crystal	case	theory	remark	valence band maximum below the vacuum level [eV]
GeSe	sheet, +3% biaxial strain in its plane	PBEsol	-	4.75
SnZnTe$_2$	two-dimensional crystal, biaxial in-plane strain ε = +3%	PBEsol	doubtful	5.66
Ga$_8$Te$_2$Se$_5$S	two-dimensional crystal	PBE+rVV10L	-	5.56
ZrS2	sheet	PBE	-	6.47